A sheet of SnGeSe4 [C2/c] (2 layers) was studied in N12, where its electron affinity equals 5.22 eV.

Titanium replacing aluminum in aluminum boride AlB₂ [P6/mmm] (on 1 of 24 sublattice sites) was studied in r²SCAN+SOC (remark: doubtful), where its energy of substitution equals -2.85 eV.

The (11-20) surface of Ge9C [R3m] (3.9 Å film) was studied in HSE06 (remark: doubtful: it includes the strain energy of another functional's geometry), where its surface energy per unit area equals 0.65 J/m².

Within GGA-PBEsol, the manganese iron rhodium silicide Mn₄FeRh₇Si₄ [P4̄3m] is found to have a ΔEf of -0.55 eV per atom.

the Y-Rh-Zn compound YRh₂Zn₄ [P4₂/mnm] was studied in SOGGA, where its density of electronic states g(E) within roughly 0.4 eV on either side of the Fermi level equals 0.442 states/eV per atom.

Within HSEsol+SOC, a neutral Hg-on-S antisite (site 3 of 3) in HgZn5S3Se3 [Pmm2] (24-atom cell) is found to have a theoretical energy of the lowest unoccupied state relative to the highest occupied state of 0.156 eV.

Within rVV10, a free-standing 2D crystal of UB₂O₆ [C2] (1-layer slab) is found to have a cleavage energy of 0.41 J/m².

Within PET-OMAD-S (machine-learned potential), the Pt-Cu-Ga compound Pt₅Cu₂Ga [Pbam] is found to have a lowest optical-branch frequency at the BZ center (negative for an imaginary mode) of 40.95 cm^-1.

Within vdW-DF3-opt1, the (110) surface of Ta-Pt-Zn compound TaPtZn₂ [P4mm] (film 8.0 angstroms in thickness) is found to have a workfunction of 4.68 eV.

GaAl₄N₂P₃(100) [I4̄m2] (film 5.4 angstroms in thickness) was studied in r²SCAN, where its surface energy per unit area equals 1.12 J/m².

Ga substituting for As in La2Ir4AsP3 [P-4m2] (1 in 4) was studied in MS0 (remark: doubtful: it includes the strain energy of another functional's geometry), where its energy of substitution equals 0.26 eV.

A (010)-cut slab of Sc₂ZrNiAu₂Al₃ (~12 Å thick ({10-10} of the parent hexagonal lattice), outermost Au replaced by Cu) was studied in LDA, where its density of electronic states g(E) within roughly 0.2 eV on either side of the Fermi level equals 0.656 states/eV per atom.